Computed values

Formula, Functional, Remark, Reaction energy with each species adsorbed separately [eV]
CC(O)C(O)O(ads) → CCO(ads) + CO2(ads) on Cu(111), r²SCAN+rVV10//rev-vdW-DF2, not checked against measurements, -1.41